DFT results

At the r2SCAN shifted to the HSE06 gap level, rhombohedral BiYO₃ (R3̄) shows a zero-frequency electronic refractive index of 2.19, an optical dielectric constant of 4.78, an index of refraction at 589 nm of 2.26, a static electronic birefringence of 0.034, a birefringence at 589 nm of 0.037 and an Abbe number Vd of 24.
According to r2SCAN+rVV10 shifted to the HSE06 gap, YSbS3 (P21/m) has a zero-frequency electronic refractive index of 3.00, an optical dielectric constant of 9.03, an index of refraction at 589 nm of 3.45, a static electronic birefringence of 0.255, a birefringence at 589 nm of 0.454 and a direct absorption edge (α = 1 μm⁻¹) of 1.92 eV.
According to r2SCAN shifted to the HSE06 gap, monoclinic AlAgP₂O₇ (P2₁/c) has a zero-frequency electronic refractive index of 1.68, an optical dielectric constant of 2.83, an index of refraction at 589 nm of 1.70, a static electronic birefringence of 0.012, a birefringence at 589 nm of 0.013 and an Abbe number Vd of 77.
At the r2SCAN shifted to the HSE06 gap level, monoclinic Pt₃Mg₂O₈ (C2/m) shows a zero-frequency electronic refractive index of 2.31, an optical dielectric constant of 5.32, an index of refraction at 589 nm of 2.41, a static electronic birefringence of 0.251, a birefringence at 589 nm of 0.285 and an Abbe number Vd of 16.
According to r2SCAN shifted to the HSE06 gap, tetragonal AlZnBS₄ (I4̄) has a zero-frequency electronic refractive index of 2.27, an optical dielectric constant of 5.15, an index of refraction at 589 nm of 2.35, a static electronic birefringence of 0.009, a birefringence at 589 nm of 0.007 and an Abbe number Vd of 24.
At the r2SCAN+rVV10 shifted to the HSE06 gap level, C20H18N2O8 (P-1) shows a zero-frequency electronic refractive index of 1.85, an optical dielectric constant of 3.43, an index of refraction at 589 nm of 1.96, a static electronic birefringence of 0.678, a birefringence at 589 nm of 0.871 and a direct absorption edge (α = 1 μm⁻¹) of 3.34 eV.
At the r2SCAN shifted to the HSE06 gap level, trigonal Na₂CmF₆ (P3̄) shows a zero-frequency electronic refractive index of 1.75, an optical dielectric constant of 3.07, an index of refraction at 589 nm of 2.05, a static electronic birefringence of 0.006, a birefringence at 589 nm of 0.055 and a direct absorption edge (α = 1 μm⁻¹) of 2.25 eV.
At the r2SCAN shifted to the HSE06 gap level, trigonal RbNaB₂H₈ (P3m1) shows a zero-frequency electronic refractive index of 1.50, an optical dielectric constant of 2.26, an index of refraction at 589 nm of 1.52, a static electronic birefringence of 0.009, a birefringence at 589 nm of 0.010 and an Abbe number Vd of 49.
According to r2SCAN shifted to the HSE06 gap, trigonal GdLaRb₂O₄ (P3̄m1) has a zero-frequency electronic refractive index of 1.86, an optical dielectric constant of 3.47, an index of refraction at 589 nm of 1.90, a static electronic birefringence of 0.075, a birefringence at 589 nm of 0.082 and an Abbe number Vd of 37.
According to r2SCAN shifted to the HSE06 gap + SOC, orthorhombic BaPbS₂O₈ (Pmc2₁) has a zero-frequency electronic refractive index of 1.79, an optical dielectric constant of 3.21, an index of refraction at 589 nm of 1.82, a static electronic birefringence of 0.020, a birefringence at 589 nm of 0.021 and an Abbe number Vd of 47.
According to r2SCAN+rVV10 shifted to the HSE06 gap, triclinic C₁₁H₉FN₂O₂ (P1̄) has a zero-frequency electronic refractive index of 1.76, an optical dielectric constant of 3.11, an index of refraction at 589 nm of 1.81, a static electronic birefringence of 0.287, a birefringence at 589 nm of 0.326 and an Abbe number Vd of 22.
According to r2SCAN shifted to the HSE06 gap, LaGaIrO6 (P-31c) has a zero-frequency electronic refractive index of 2.45, an optical dielectric constant of 5.99, an index of refraction at 589 nm of 3.24, a static electronic birefringence of 0.174, a birefringence at 589 nm of 0.862 and a direct absorption edge (α = 1 μm⁻¹) of 2.05 eV.
At the r2SCAN+U+rVV10 shifted to the HSE06 gap level, monoclinic CoHgKCl₆ (C2) shows a zero-frequency electronic refractive index of 1.79, an optical dielectric constant of 3.19, an index of refraction at 589 nm of 1.91, a static electronic birefringence of 0.217, a birefringence at 589 nm of 0.274 and a direct absorption edge (α = 1 μm⁻¹) of 2.49 eV.
According to r2SCAN+rVV10 shifted to the HSE06 gap, orthorhombic MgBa₂S₃ (Pnma) has a zero-frequency electronic refractive index of 2.13, an optical dielectric constant of 4.54, an index of refraction at 589 nm of 2.21, a static electronic birefringence of 0.015, a birefringence at 589 nm of 0.019 and an Abbe number Vd of 19.
At the r2SCAN shifted to the HSE06 gap level, monoclinic Ti₂Na₅F₁₃ (C2/m) shows a zero-frequency electronic refractive index of 1.50, an optical dielectric constant of 2.24, an index of refraction at 589 nm of 1.51, a static electronic birefringence of 0.020, a birefringence at 589 nm of 0.021 and an Abbe number Vd of 51.
According to r2SCAN+U shifted to the HSE06 gap, TlBe2CrF8 (R-3) has a zero-frequency electronic refractive index of 1.54, an optical dielectric constant of 2.38, an index of refraction at 589 nm of 1.56, a static electronic birefringence of 0.002, a birefringence at 589 nm of 0.002 and an Abbe number Vd of 49.